Computed values

r²SCAN+rVV10 run on amorphous Si3N4, reaction Si-N + HCl → Si-Cl + H-N of one molecule with one Si-N bond, at one 1.66 Å bond picked for a low product, with the attacked Si bonded to 4 N, and the leaving N to 3 Si at angles of 113° and 121° to the bond (remark: a learned potential made the glass; other bonds change too; the molecule splits at another bond first; the attacked bond doesn't fully break) finished: zero-point contribution to the energy of reaction (referenced to the isolated molecule and pristine glass) = 0.18 eV
r²SCAN+rVV10 run on a-Si₂N₂O slab carrying 1.7 NH₂, 3.4 OH and 3.4 NH per nm² of surface, etch step (*NH)2(*O)Si(OH) + H2O(g) → (*NH)(*O)Si(OH)2 + *NH2 (H2O breaking the Si-N back bond), Si site with initial bond lengths Si-O 1.62, 1.66 Å and Si-N 1.70, 1.73 Å, breaking the 1.73 Å bond, 1.18 nm² cell (remark: its edge-sharing tetrahedra may be unusually reactive; one patch of a glass that a learned potential made; one site of one small amorphous model; the surface is metastable, as it has a lower form) finished: ZPE(product) − ZPE(separated reactants) = 0.13 eV
r²SCAN+rVV10 run on (2×1) Si(100) with H on every dimer atom, one each, etch step (*Ge)2(*GeH)SiH + H2O2(g) → (*Ge)2SiH(OH) + *GeH(OH) (H2O2 breaking the Si-Ge dimer bond; Ge in place of three of the site's Si neighbours), 1.18 nm² surface cell finished: ZPE(product) − ZPE(separated reactants) = 0.06 eV
r²SCAN+rVV10 run on Mo(110) + 3.6 I nm⁻² (terrace), etch step *MoI2 + *I → MoI3(g) (the Mo is an adatom, and takes I from the terrace), 1.12 nm² surface cell (remark: another form of the site takes a further ligand with no barrier; the open-shell product is less sure) finished: ΔE_ZPE for the reaction to the separated products = -0.03 eV
r²SCAN+rVV10 run on hydroxylated monoclinic ZrO2(-111), with 4.5 bridging OH per nm², etch step HBr(g) → Br (on 1 Zr) + H (on 1 O) (HBr splitting its H-Br bond, starting over Zr and O), 1.33 nm² surface cell finished: ZPE(product) − ZPE(separated reactants) = 0.16 eV
r²SCAN+rVV10 run on uncovered Au(111) surface, reaction SiMe3(NMe2) → SiMe3* + NMe2* (dissociative adsorption), 1.16 nm² surface cell (remark: a structure isn't fully relaxed) finished: ZPE contribution to the overall reaction energy, from the separated reactants to the product = -0.04 eV
r²SCAN+rVV10 run on clean Si(001)-(2×1) apart from the reaction site, reaction I* + H* → HI(g) (recombinative desorption) at neighbouring atoms of two dimers in one row (Ge-I and Ge-H), 2.36 nm² surface cell (remark: a state with two lone dangling bonds may have a lower, spin-polarized form) finished: ZPE contribution to the reaction energy, taken to the separated products = -0.09 eV
r²SCAN+rVV10 run on a-Si:H with C_H = 10 at.% (simulation cell: H₁₂Si₁₀₈), reaction Si-H + H2 → Si-H + H2 of one molecule with one Si-H bond, attack on Si at one representative 1.5 Å bond, its nearest-neighbour distances being 1.50 Å to H and 2.38, 2.39 and 2.41 Å to Si, with the outgoing H attached to 1 Si (remark: a learned potential made the glass; some cells of the glass have a lower form; an exchange, so it measures only a rearrangement of the glass) finished: ZPVE correction to the reaction energy (free molecule and guest-free glass as reactants, by-product released to the gas phase) = 0.00 eV